Computed values

At the r2SCAN+rVV10 level, yttrium monocarbide (I-42d) shows a mass per unit volume of 5.24 g/cm³, a ΔE vs. competing phases of 116 meV/atom, a cohesive energy of the solid of 6.39 eV/atom and a D(E<sub>F</sub>) of 0.27 per eV per atom. According to r2SCAN+rVV10, Ge<sub>3</sub>TaSb<sub>23</sub>Se<sub>43</sub> (R3) has a mass per unit volume of 4.66 g/cm³, a ΔE vs. competing phases of 92 meV/atom and a cohesive energy of the solid of 3.10 eV/atom. At the r2SCAN meta-GGA level, HfWO<sub>4</sub> (P-1) shows a mass per unit volume of 10.20 g/cm³, a ΔE vs. competing phases of 109 meV/atom and a cohesive energy of the solid of 7.12 eV/atom. At the r2SCAN meta-GGA level, In2RuO5 (C2/m) shows a mass per unit volume of 6.98 g/cm³, a ΔE vs. competing phases of 71 meV/atom and a cohesive energy of the solid of 4.70 eV/atom.